Computed values

When the Rh(Al) defect in sapphire (aluminum oxide) (charge +1, spin 1/2, about C1 symmetry, nucleus: O with 3 Al at 1.86 to 2.01 Å and 1 Rh at 1.94 Å, 1.94 Å from the atom with the most spin) is calculated with r²SCAN on HSE06 geometries (remark: in a test radical the isotropic part was over 25% off the all-electron value), the isotropic ¹⁷O hyperfine coupling a is -11.8 MHz and the axial ¹⁷O hyperfine coupling b (A∥ = a + 2b) is -13.1 MHz.
We ran r²SCAN on HSE06 geometries on Ge on Zr's site next to N on O's site in monoclinic ZrO2 (P21/c) (charge 0, spin 1/2, on the O site with 3 Zr at a mean 2.09 Å, about C1 symmetry, nucleus: O with 1 Ge at 2.00 Å and 3 Zr at 2.18 to 2.34 Å, 2.9 Å from the atom with the most spin) (remark: this charge is never the stable one; in a test radical the isotropic part was over 25% off the all-electron value) and found that its isotropic ¹⁷O hyperfine coupling a is -3.78 MHz and its axial ¹⁷O hyperfine coupling b (A∥ = a + 2b) is -3.08 MHz.
When Ni on Ge's site in rutile GeO2 (P42/mnm) (charge -1, spin 1/2, about D2h symmetry, nucleus: O with 2 Ge at 1.81 Å and 1 Ni at 2.00 Å, 2.0 Å from the atom with the most spin, mean of 2 alike) is calculated with DD-PBE0 on HSE06 geometries, the isotropic ¹⁷O hyperfine coupling a is -88.2 MHz, the axial ¹⁷O hyperfine coupling b (A∥ = a + 2b) is -11.3 MHz, the quadrupole coupling eQVzz/h of ¹⁷O is 7.64 MHz and the net spin on the atom (in its Voronoi cell) is 0.065 electrons.
When Mg on Hf's site next to a vacancy of O in HfO2 (Pca21) (charge -1, spin 1/2, on the O site with 3 Hf at a mean 2.10 Å, about C1 symmetry, nucleus: O with 2 Hf at 2.00 to 2.08 Å and 1 Mg at 2.12 Å, 3.18 Å from the atom with the most spin) is calculated with DD-PBE0 on HSE06 geometries (remark: the electron may be partly the host's own), the isotropic ¹⁷O hyperfine coupling a is -23.1 MHz, the axial ¹⁷O hyperfine coupling b (A∥ = a + 2b) is -3.09 MHz and the net spin on the atom (in its Voronoi cell) is 0.041 electrons.
We ran HSE06 on the Al(Ga)–Li(Ga) center in monoclinic gallium(III) oxide (charge -1, spin 1/2, on the Ga site with 4 O at a mean 1.84 Å and the Ga site with 6 O at a mean 2.00 Å, about C1 symmetry, nucleus: O with 2 Ga at 2.01 Å and 1 Li at 2.05 Å, with the most spin) and found that its isotropic ¹⁷O hyperfine coupling a is -47.5 MHz, its axial ¹⁷O hyperfine coupling b (A∥ = a + 2b) is -134 MHz, its quadrupole coupling eQVzz/h of ¹⁷O is -14.6 MHz, its field-gradient asymmetry η is 0.23, its net spin on the atom (in its Voronoi cell) is 0.918 electrons and its net s spin on the atom (in its PAW sphere) is 0.013 electrons.
We ran HSE06 on the Ga(Si)–Na(i) center in alpha-quartz silica (charge +1, spin 1/2, about C1 symmetry, nucleus: O with 2 Si at 1.59 to 1.62 Å, 2.61 Å from the atom with the most spin) (remark: HSE06, which gave the structure, may spread the hole too far) and found that its isotropic ¹⁷O hyperfine coupling a is -0.83 MHz, its axial ¹⁷O hyperfine coupling b (A∥ = a + 2b) is -5.00 MHz, its quadrupole coupling eQVzz/h of ¹⁷O is -5.22 MHz, its field-gradient asymmetry η is 0.20, its net spin on the atom (in its Voronoi cell) is 0.025 electrons and its net p spin on the atom (in its PAW sphere) is 0.023 electrons.
When the Ge(Y)–V(O) center in cubic yttria (Ia-3) (charge -2, spin 1/2, on the Y site with 6 O at a mean 2.28 Å, about C1 symmetry, nucleus: O with 4 Y at 2.19 to 2.32 Å, 3.43 Å from the atom with the most spin) is calculated with DD-PBE0 on HSE06 geometries, the isotropic ¹⁷O hyperfine coupling a is -10.2 MHz, the axial ¹⁷O hyperfine coupling b (A∥ = a + 2b) is -2.49 MHz, the quadrupole coupling eQVzz/h of ¹⁷O is -0.87 MHz and the net spin on the atom (in its Voronoi cell) is 0.033 electrons.
When the Ga(Hf)–Ta(Hf) center in ordered Hf0.5Zr0.5O2 (Pc) (polar orthorhombic phase, Hf and Zr in alternate (001) planes, charge +1, spin 1/2, about C1 symmetry, nucleus: O with 1 Hf at 2.03 Å, 1 Ga at 2.04 Å and 1 Zr at 2.16 Å, 2.53 Å from the atom with the most spin) is calculated with DD-PBE0 on HSE06 geometries (remark: a lower, rearranged state exists), the isotropic ¹⁷O hyperfine coupling a is -17.3 MHz, the axial ¹⁷O hyperfine coupling b (A∥ = a + 2b) is -18.6 MHz, the quadrupole coupling eQVzz/h of ¹⁷O is -2.13 MHz and the net spin on the atom (in its Voronoi cell) is 0.109 electrons.
We ran HSE06 on the Co(Sn) defect in tetragonal rutile tin dioxide (charge -1, spin 2, about D2h symmetry, nucleus: O with 1 Co at 2.01 Å and 2 Sn at 2.05 Å, 2.01 Å from the atom with the most spin, mean of 2 alike) and found that its isotropic ¹⁷O hyperfine coupling a is -18.4 MHz, its axial ¹⁷O hyperfine coupling b (A∥ = a + 2b) is -3.34 MHz, its quadrupole coupling eQVzz/h of ¹⁷O is 6.36 MHz, its field-gradient asymmetry η is 0.07, its net spin on the atom (in its Voronoi cell) is 0.122 electrons and its net s spin on the atom (in its PAW sphere) is 0.009 electrons.
When F on O's site next to F on O's site in HfSiO4 (I41/amd) (charge +1, spin 1/2, about C2 symmetry, nucleus: O with 1 Si at 1.63 Å and 2 Hf at 2.19 to 2.24 Å, 1.63 Å from the atom with the most spin, mean of 2 alike) is calculated with HSE06 (remark: this charge is never the stable one), the isotropic ¹⁷O hyperfine coupling a is -38.3 MHz, the axial ¹⁷O hyperfine coupling b (A∥ = a + 2b) is -6.67 MHz, the net spin on the atom (in its Voronoi cell) is 0.040 electrons, the net s spin on the atom (in its PAW sphere) is 0.004 electrons and the net p spin on the atom (in its PAW sphere) is 0.028 electrons.
We ran r²SCAN on HSE06 geometries on the Na(Mg)–V(Mg) center in magnesium oxide (Fm-3m) (charge +1, spin 2, about C2v symmetry, nucleus: O with 6 Mg at 2.07 to 2.14 Å, 2.81 Å from the atom with the most spin, mean of 2 alike) (remark: in a test radical the isotropic part was over 25% off the all-electron value) and found that its isotropic ¹⁷O hyperfine coupling a is -2.51 MHz and its axial ¹⁷O hyperfine coupling b (A∥ = a + 2b) is -3.06 MHz.
When the Mg(Ti)–H(i) center in rutile titanium dioxide (charge 0, spin 1/2, about C1 symmetry, nucleus: O with 3 Ti at 1.95 to 1.97 Å, 2.73 Å from the atom with the most spin) is calculated with r²SCAN on HSE06 geometries (remark: this charge is never the stable one; in a test radical the isotropic part was over 25% off the all-electron value), the isotropic ¹⁷O hyperfine coupling a is -8.81 MHz and the axial ¹⁷O hyperfine coupling b (A∥ = a + 2b) is -6.44 MHz.
We ran HSE06 on Mo on Ti's site in tetragonal SrTiO3 (I4/mcm) (charge -1, spin 3/2, about C4h symmetry, nucleus: O with 1 Ti at 1.88 Å, 1 Mo at 2.02 Å and 4 Sr at 2.78 to 2.80 Å, 2.02 Å from the atom with the most spin, mean of 6 alike) (remark: some of the distortion may be the host's own) and found that its isotropic ¹⁷O hyperfine coupling a is 3.28 MHz, its axial ¹⁷O hyperfine coupling b (A∥ = a + 2b) is 0.47 MHz, its quadrupole coupling eQVzz/h of ¹⁷O is -1.15 MHz, its field-gradient asymmetry η is 0.02, its net spin on the atom (in its Voronoi cell) is 0.056 electrons and its net s spin on the atom (in its PAW sphere) is -0.001 electrons.